Calculations on As4Ga4InP (R3m, No. 160) with r2SCAN yield an E_form of -0.4 eV/atom. Calculations on intermetallic Pd2AgCu3 (Fddd, No. 70) with PBEsol yield an E_form of 0.0 eV/atom. Calculations on lanthanum indium aluminum oxide (LaInAl2O6) (R32, No. 155) with LDA yield an E_form of -3.1 eV/atom. With PBEsol, we obtain for intermetallic VPdPt (Fddd, No. 70) an E_form of -0.5 eV/atom. With HSE06, we obtain for Au4Ag4Ge (I4/mmm) an E_form of 0.0 eV/atom. Calculations on copper hafnium telluride (Cu2HfTe3) (P2_1/m, No. 11) with r2SCAN (remark: doubtful: it includes the strain energy of another functional's geometry) yield an E_form of -0.5 eV/atom. Calculations on Zr2BAs (Cmcm) with AM05 (remark: doubtful: it includes the strain energy of another functional's geometry) yield an E_form of -0.8 eV/atom. Calculations on tin platinum molybdenum selenide (SnPt2MoSe8) (P2/m, No. 10) with LDA (remark: doubtful: it includes the strain energy of another functional's geometry) yield an E_form of -0.3 eV/atom. Calculations on BrHILu (P-3m1, No. 164) with PET-MAD-S 1.6+D3(BJ) (machine-learned potential) yield an E_form of -1.6 eV/atom. With PET-OMAD-S (machine-learned potential), we obtain for Au2Cu3 (R-3m) an E_form of 0.0 eV/atom. With TM, we obtain for Se4Sn2Te2W (P3m1, No. 156) (remark: doubtful: it includes the strain energy of another functional's geometry) an E_form of -0.2 eV/atom. Calculations on strontium hafnium selenide (SrHfSe3) (I4/mcm, No. 140) with MACE-MPA-0 (machine-learned potential) yield an E_form of -1.5 eV/atom. With PBEsol, we obtain for CsLuCl2Br2 (R3m) an E_form of -2.0 eV/atom. Calculations on FeV2TeS5 (Cm) with SevenNet-0 (machine-learned potential) (remark: doubtful: it includes the strain energy of another functional's geometry) yield an E_form of -0.5 eV/atom. With PBEsol, we obtain for Ge2NbO6 (P-31m, No. 162) an E_form of -2.0 eV/atom. Calculations on intermetallic Mo3Pt5 (Pbam, No. 55) with SevenNet-0 (machine-learned potential) yield an E_form of -0.3 eV/atom. Calculations on O6PbSrTe (P312, No. 149) with r2SCAN+D3(BJ) (remark: doubtful: it includes the strain energy of another functional's geometry) yield an E_form of -1.7 eV/atom. Calculations on C6H18B3Cl6N3Si3 (R3c, No. 161) with LAK (remark: doubtful: it includes the strain energy of another functional's geometry) yield an E_form of -0.7 eV/atom. Calculations on Mg3La3NiPd2 (P-62m) with r2SCAN+rVV10 yield an E_form of -0.5 eV/atom. Calculations on strontium zirconium hafnium oxide (Sr2ZrHfO6) (P2_1/c, No. 14) with MS1 (remark: doubtful: it includes the strain energy of another functional's geometry) yield an E_form of -3.5 eV/atom. With LDA, we obtain for indium bismuth selenide (In5BiSe9) (Cm, No. 8) (remark: doubtful: it includes the strain energy of another functional's geometry) an E_form of -0.5 eV/atom. With rVV10, we obtain for ordered SnS1.75Te0.25 (P3m1, No. 156) an E_form of -0.2 eV/atom. Calculations on calcium iron niobium oxide (Ca3FeNb2O9) (P-3m1, No. 164) with optB86b-vdW (remark: doubtful: it includes the strain energy of another functional's geometry) yield an E_form of -2.8 eV/atom. With PBEsol, we obtain for Lu2S2Te (Immm, No. 71) an E_form of -1.8 eV/atom. Calculations on In4Sn4SbAs3 (P-43m) with PBEsol yield an E_form of 0.2 eV/atom. Calculations on bismuth indium telluride (Bi3InTe6) (R3m, No. 160) with rev-vdW-DF2 yield an E_form of -0.2 eV/atom. Calculations on GeNi4Pd4Si3 (I4mm, No. 107) with PBEsol yield an E_form of -0.7 eV/atom. With r2SCAN+rVV10, we obtain for Ag2SbSnTe4 (P2/m, No. 10) (remark: doubtful: it includes the strain energy of another functional's geometry) an E_form of -0.2 eV/atom. With MACE-MPA-0 (machine-learned potential), we obtain for BNbSe (R-3m, No. 166) (remark: doubtful: it includes the strain energy of another functional's geometry) an E_form of -0.9 eV/atom. Calculations on intermetallic Ti2VNi3 (R-3m, No. 166) with r2SCAN yield an E_form of -0.3 eV/atom. Calculations on rubidium chromium tin selenide (RbCrSnSe4) (P1, No. 1) (ordered, space group P1, 56% unlike pairs) with MACE-MPA-0 (machine-learned potential) yield an E_form of -0.7 eV/atom. Calculations on Ba2SiSe2S2 (P21/m) with PBEsol yield an E_form of -1.6 eV/atom.